First-principles data

4Hb-TaS₂
functional: r2SCAN+rVV10
interlayer sliding barrier: 2.52 meV Å⁻²
interlayer sliding barrier (at the harder gap if there are two): 2.52 meV Å⁻²

BaMg6Al6Ti2O20 (R-3)
functional: r2SCAN+U
formation energy per atom: -3.24 eV atom⁻¹

alpha-domeykite (Cu₃As)
functional: r²SCAN
calculated density: 8.05 g/cm³
energy above the convex hull of competing phases: 7 meV/atom
cohesive energy Ec: 3.63 eV atom⁻¹
total density of states (TDOS) at EF: 0.20 per eV per atom
measured: density = 8 g/cm³ (cubic)

Pt₂La₂O₇ (Fd3̄m)
functional: r²SCAN
formation energy per atom: -2.12 eV atom⁻¹

Mo₃As (Pm3̄n), (110) facet
functional: r²SCAN
E_vac − EF: 4.35 eV

Fe₃Zr (R3̄m), (011̄8) facet
functional: r²SCAN
surface energy σ: 2.32 J/m2

Zn₂Sr₃As₂Se₂ (R3̄m)
functional: r2SCAN+rVV10
magnetic moment per atom: 0.00 μ_B/atom

InAg₃F₆ (P4₂/mcm)
functional: HSE06
calculated smallest direct gap: 2.26 eV

Ni6IrCu (Fm-3m), (111) surface
functional: r²SCAN
surface energy σ: 2.08 J/m2

ThSiSe (I4/mmm)
functional: r²SCAN
calculated density: 7.92 g/cm³
energy above the convex hull of competing phases: -19 meV/atom
cohesive energy Ec: 5.73 eV atom⁻¹
total density of states (TDOS) at EF: 0.13 per eV per atom
measured: ThSiSe (tetragonal, P4/nmm): density = 7.99 g/cm³ (X-ray density)

Nb4SeS (P4mm)
functional: r²SCAN
incompressibility: 69 GPa

CdS₂O₆F₂ (P3̄)
functional: r2SCAN+D4
incompressibility: 17 GPa

GaTi2GeTe2 (P-4m2)
functional: r²SCAN
calculated density: 7.02 g/cm³
cohesive energy Ec: 4.03 eV atom⁻¹
total density of states (TDOS) at EF: 0.269 per eV per atom

CsY2Hf3N6 (P-3m1)
functional: r²SCAN
calculated density: 8.96 g/cm³
energy above the convex hull of competing phases: 43 meV/atom
cohesive energy Ec: 6.45 eV atom⁻¹
total density of states (TDOS) at EF: 0.11 per eV per atom

BiGa₁₂As₁₁ (P3m1)
functional: a fit to the RPA's screening (on r2SCAN's bands)
inverse screening length: 1.18 Å⁻¹

AlHf₆Ge₁₃O₄₂As (P1̄)
functional: r²SCAN
formation energy per atom: -2.35 eV atom⁻¹

fergusonite NbLuO₄ (C2/c), neutral vacancy on the Nb sublattice
functional: r²SCAN
vacancy-induced Δμ_tot: 1 Bohr magnetons

white P (P1̄)
functional: derived from HSE06, and from the study of self-trapping (r2SCAN+rVV10, with the carrier's self-interaction removed), with any spin-orbit correction
calculated Eg (incl. any SOC shift) − STH level depth: 3.35 eV

Mo₃IrBiO₁₂ (P2₁/c)
functional: HSE06
calculated electronic band gap: 2.86 eV

CsGe₂Ta₈Te₈ (P422)
functional: r2SCAN+rVV10
volume: 27.6 Å^3/atom

Nb₃AlO₆ (P6₃22)
functional: r²SCAN
formation energy per atom: -2.71 eV atom⁻¹

Sn₄NaK₃O₆ (R3)
functional: HSE06
calculated smallest direct gap: 1.62 eV
calculated Eg^SOC: 1.51 eV

ZnNb₂C (P6₃/mmc)
functional: r²SCAN
magnetic moment per atom: 0.00 μ_B/atom

AgAlO2 (Pna21), Be on Al's site
functional: r2SCAN+rVV10, against HSE06's band edges
acceptor charge transition level referenced to the VBM: 1.19 eV
depth of the deepest CTL from the closest band edge: 1.19 eV